DFT results

## zinc-blende GaAs, Va_Ga-H_i complex, charge 0, spin 1, about Cs symmetry, nucleus: H with 1 As at 1.51 Å, part of the defect, 2.95 Å from the atom with the most spin
PBEsol on HSE06 geometries results
remark: the ground state is unsure; not a gapped ground state in this method
isotropic ¹H hyperfine coupling a: 1.76 MHz
axial ¹H hyperfine coupling b (A∥ = a + 2b): 0.52 MHz
net spin on the atom (in its Voronoi cell): 0.027 electrons

## amorphous indium gallium zinc oxide with an atomic ratio of In:Ga:Zn = 1:1:2, Zn atom (bonded to 4 O at 1.91 to 2.05 Å), defect-free, quenched sample 6
r2SCAN with semicore states results
remark: such values missed their lab check; a learned potential made the glass
quadrupole coupling C_Q of ⁶⁷Zn: -18.2 MHz